DFT results

LAK ΔSCF on r²SCAN geometries run on a-InGaZnO₄, Zn atom (neighbours O at 1.95, 1.97 and 2.00 Å; H at 1.63 Å; nearest metal Ga at 2.83 Å; 1.63 Å from the defect) at an O vacancy holding two H (charge 0; as two H on metals; the missing O was bonded to 1 In, 1 Ga and 1 Zn; nearest metals Ga at 1.8 Å, Zn at 2.2 Å, In at 2.3 Å, Zn at 2.8 Å and Ga at 3.6 Å) (remark: not checked against measurements; a learned potential made the glass; includes a lasting rearrangement of the glass) finished: ΔBE(Zn 2p) relative to the Zn mean in the defect-free film = 0.17 eV